Simulation summary

compound, system, functional, remark, result
gas-phase reaction TaHF4 + H2 → TaH2F3 + HF, -, PBE0-D3(BJ)//ωB97X-D3(BJ), the same calculation in ωB97M-V missed its lab check on activation energies; the saddle lies below the separated products, "activation enthalpy at 298 K (from separated reactants, singlet path) 148.2 kJ/mol"
gas-phase reaction CoCp2 + Si(OCH3)(OSiH3)3 → Co(CH3O)Cp + Si(OSiH3)3(cyclo[CHCHCHCHCH]), second reactant: a molecular model of a methoxy group; surface modeled: silica, ωB97M-V//ωB97X-D3(BJ), "not checked against measurements; the saddle lies below the separated products; another of the model's groups binds in the highest saddle, which may lie too low", "activation enthalpy at 298 K (from separated reactants, quartet path) 111.5 kJ/mol"
the gas-phase insertion YCl3 + SiF2 → Y(SiClF2)Cl2, -, ωB97M-V//ωB97X-D3(BJ), this method missed its lab check on activation energies, "activation enthalpy at 298 K (from separated reactants, singlet path) -17.9 kJ/mol"
"homogeneous gas-phase reaction of the Hf(N(CH3)2)4 precursor with SiHCl3 (silylated product Hf(N(CH3)2)3(SiCl3), byproduct HN(CH3)2)", -, r2SCAN-D4//ωB97X-D3(BJ), not checked against measurements; the saddle lies below the separated products, "activation enthalpy at 298 K (from separated reactants, singlet path) 32.3 kJ/mol"
"gas-phase reaction MoO2(acac)2 + SiH4 ⟶ Mo(SiH3O)(acac)2(OH), an addition", acac: acetylacetonate, r2SCAN-D4//ωB97X-D3(BJ) (ωB97X-V for some structures), not checked against measurements, "activation enthalpy at 298 K (from separated reactants, singlet path) 103.0 kJ/mol"
the gas-phase protolysis Pt(NH2)3F3 + NH3 → Pt(NH2)4F2 + HF, -, PBE0-D3(BJ)//ωB97X-D3(BJ), "the same calculation in ωB97M-V missed its lab check on activation energies; spin-contaminated; part of the path wasn't followed, so the barrier may be higher", "activation enthalpy at 298 K (from separated reactants, singlet path) 56.7 kJ/mol"
gas-phase reaction Ga(CH3)2I + HI → Ga(CH3)I2 + CH4, -, ωB97M-V//ωB97X-D3(BJ), this method missed its lab check on activation energies, "activation enthalpy at 298 K (from separated reactants, singlet path) 42.9 kJ/mol"
abstraction reaction Ta(CH3)3Cl2 + CH3 → Ta(CH3)3Cl + CH3Cl in the gas phase, -, r2SCAN-D4//ωB97X-D3(BJ), the same calculation in ωB97M-V missed its lab check on activation energies; the saddle lies below the separated products; strong spin-orbit coupling is left out, "activation enthalpy at 298 K (from separated reactants, doublet path) 68.6 kJ/mol"